DFT results

Calculations on TiGeO4 (P21/c, monoclinic) (uniaxial strain ∥ [100]: -4.5%) with HSEsol yield a theoretical energy gap of 3.3 eV.
Calculations on NaCdP (P63mc, hexagonal) with DFT (PBEsol) (remark: doubtful: the gap is so narrow that the bands may be crossed or inverted) yield a theoretical energy gap of 0.1 eV.
Calculations on Cd2SnZnO4 (Amm2, orthorhombic) with PBE+D3(BJ) (remark: doubtful) yield a theoretical energy gap of 0.3 eV.
Calculations on In2GaAlSb4 (P-4m2, tetragonal) (uniaxial strain ∥ [001]: +1%) with PBE0 yield a theoretical energy gap of 1.3 eV.
Experiment gives Na3Sb (hexagonal, Na3As type, P63/mmc) a band gap of 1.1 eV (n-type). With HSE06@PBE, we obtain for hexagonal Na3Sb (P63/mmc) (at 0.5 GPa) a theoretical energy gap of 1.1 eV.
Experiment gives TiO2 (I41/amd) a band gap of 3.2 eV (anatase, bulk). With GW (G₀W₀@PBEsol), we obtain for anatase TiO2 (I41/amd) a theoretical energy gap of 3.6 eV.
Experiment gives LaAlO3 (amorphous) a band gap of 5.6 eV. With DFT (PBE), we obtain for cubic lanthanum aluminate a theoretical energy gap of 3.6 eV.
Calculations on a 2D sheet of NbW3S8 with DFT (PBEsol) yield a theoretical energy gap of 0.0 eV.